Simulation summary

DFT (PBEsol) gives Al$_3$CuZn$_2$ (No. 164) (remark: without LO-TO splitting) a top zone-centre optical mode of 264 cm⁻¹. hybrid DFT (HSE06) gives GaNi$_8$ (No. 139) (remark: doubtful) a formation enthalpy of -0.2 eV atom⁻¹.